r2SCAN with semicore states gives an O atom (bonded to 3 In and 1 Ga at 1.93 to 2.34 Å) in low-density a-InGaZnO4 (ρ = 5.53 g/cm³) (quenched structure 7, no defects) (remark: such values missed their lab check; a learned potential made the glass) a quadrupole coupling C_Q of ¹⁷O of -1.83 MHz.
HSE06 on r2SCAN geometries gives an O atom (neighbours Ga at 1.87 Å (which has 4 O), Zn at 2.01 Å (4 O), In at 2.09 Å (5 O); 2.37 Å from the defect) at an O vacancy (charge +2; the missing O was bonded to 2 In and 1 Zn; nearest metals Zn at 2.1 Å, In at 2.4 Å, In at 2.4 Å, Zn at 3.0 Å and In at 3.3 Å) in amorphous In-Ga-Zn oxide (In:Ga:Zn = 5:1:6) (remark: such values missed their lab check; a learned potential made the glass; includes a lasting rearrangement of the glass) a quadrupole coupling C_Q of ¹⁷O of 2.65 MHz and a field-gradient asymmetry η of 0.59.